First-principles data

According to LAK on r2SCAN geometries, an O atom (bonded to 2 Ga and 2 Zn at 1.90 to 2.10 Å) in amorphous InGaZnO4 (cooled at 270 K/ps) (defect-free, quenched sample 8) (remark: such values missed their lab check; a learned potential made the glass) has a ¹⁷O C_Q of -2.01 MHz.